Calculated properties

Task: estimate the r2SCAN result for Bi substituting for Ge in YAl2Ge2 (P-3m1) (1 in 12).
Answer: density of electronic states g(E) within roughly 0.4 eV on either side of the Fermi level 0.311 states/eV per atom

Q: What does LAK give for N substituting for C (site 1 of 4) in HfSi5C4Ge2 (Pmm2) (25% N)?
A: The density of electronic states g(E) within roughly 0.4 eV on either side of the Fermi level is 0.231 states/eV per atom.

Task: estimate the r2SCAN result for Hf₃CN₂ (P2/m).
Answer: density of electronic states g(E) within roughly 0.4 eV on either side of the Fermi level 0.239 states/eV per atom

Q: What does PBEsol give for the Hg_Ga defect in zinc blende gallium bismuthide (1 in every 16 substituted)?
A: The density of electronic states g(E) within roughly 0.4 eV on either side of the Fermi level is 0.175 states/eV per atom.

Task: estimate the PBE+D3(BJ) result for Pt₃S₂Se₄ (P3m1).
Answer: density of electronic states g(E) within roughly 0.4 eV on either side of the Fermi level 0.220 states/eV per atom

Q: What does GFN1-xTB (tight binding) give for the B_C defect (site 1 of 2) in Si₅C₂Ge₂Sn (R3m) (x_B = 25%)?
A: The density of electronic states g(E) within roughly 0.4 eV on either side of the Fermi level is 0.221 states/eV per atom.

Q: What does PBEsol give for ZrTaC₂ (R3̄m)?
A: The density of electronic states g(E) within roughly 0.4 eV on either side of the Fermi level is 0.277 states/eV per atom.

Task: estimate the PBE result for ordered Hf₀.₂₅Ti₀.₇₅Si₂ (C222).
Answer: density of electronic states g(E) within roughly 0.4 eV on either side of the Fermi level 0.338 states/eV per atom

Task: estimate the PBE result for NiPdSi (Amm2).
Answer: density of electronic states g(E) within roughly 0.4 eV on either side of the Fermi level 0.269 states/eV per atom

Task: estimate the LDA result for S substituting for Cl (site 6 of 6) in Sb4P3Cl3 (Pm) (8.33% S).
Answer: density of electronic states g(E) within roughly 0.4 eV on either side of the Fermi level 0.181 states/eV per atom

Task: estimate the rev-vdW-DF2 result for a neutral Se vacancy (next to 1 Mo and 2 Ti) in TiMo3S4Se4 (Pmm2) (24-atom cell).
Answer: density of electronic states g(E) within roughly 0.4 eV on either side of the Fermi level 0.225 states/eV per atom

Q: What does PBEsol give for elemental silver (Ag) (remark: doubtful)?
A: The density of electronic states g(E) within roughly 0.4 eV on either side of the Fermi level is 0.261 states/eV per atom.

Task: estimate the PBEsol result for Hf₂CH (R3̄m).
Answer: density of electronic states g(E) within roughly 0.4 eV on either side of the Fermi level 0.456 states/eV per atom

Q: What does PBEsol give for a neutral Sc-on-Ta antisite in ScTaB4 (Pmmm) (under -1.5% of biaxial strain in the (001) plane ({10-10} on the underlying hexagonal axes), 24-atom cell)?
A: The density of electronic states g(E) within roughly 0.4 eV on either side of the Fermi level is 0.148 states/eV per atom.

Q: What does LDA (VWN) give for the As_Si defect in Zr₃Cu₄Si₂ (P6̄2m) (x_As = 25%)?
A: The density of electronic states g(E) within roughly 0.4 eV on either side of the Fermi level is 0.427 states/eV per atom.

Q: What does PBE give for the O_N defect (next to 6 Zr) in Hf₃Zr₄N₇ (P1̄) (1 in every 14 substituted)?
A: The density of electronic states g(E) within roughly 0.4 eV on either side of the Fermi level is 0.325 states/eV per atom.